## C5N6 (P3221)
r²SCAN+rVV10 results
density: 1.58 g/cm³
energy relative to competing phases: 561 meV atom⁻¹
atomisation energy per atom: 5.58 eV atom⁻¹

## tetragonal Mg30CuBiO32 (P4/mmm, No. 123)
HSE results
density: 4.08 g/cm³
energy relative to competing phases: 66 meV atom⁻¹

## orthorhombic AlPtO4 (Cmmm, No. 65)
r²SCAN results
density: 8.00 g/cm³
energy relative to competing phases: 39 meV atom⁻¹
atomisation energy per atom: 5.09 eV atom⁻¹
density of states at the Fermi energy: 0.41 per eV per atom

## monoclinic Ca3NaSi2N5 (C2/c, No. 15)
r²SCAN results
density: 3.18 g/cm³
energy relative to competing phases: -24 meV atom⁻¹
atomisation energy per atom: 4.96 eV atom⁻¹